{"formula": "(1̄11)-oriented monoclinic HfO₂ after surface hydroxylation (2.3 × 10¹⁴ terminal and 2.3 × 10¹⁴ bridging OH groups/cm²)", "case": "surface Hf atom (bonded to 6 O, and to O of the adsorbate; 1.6 Å below the adsorbate-free surface's top heavy atom) beside the adsorbed product of the step O-Zr(C5H5)(NMe2)2* + H2O → O-Zr(C5H5)(NMe2)(OH)* + HNMe2 (earlier: ZrCp(NMe2)3 binds at O-H and loses NMe2 as HNMe2), surface coverage 0.76 nm⁻²", "xc": "PBEsol ΔSCF on r2SCAN+rVV10 geometries", "remark": "its lab check passed, but had no case like this; its calibration, in a metal, may not carry over; the product may have lower forms; less sure for a transition metal in a compound", "binding energy E_b of the hafnium 4f7/2 level with respect to the vacuum level of the surface without adsorbates (calibrated to one measured line) [eV]": 21.12}